Computed values

YVFe10Co [Imm2] / r2SCAN meta-GGA / calculated band-gap energy: 0.00 eV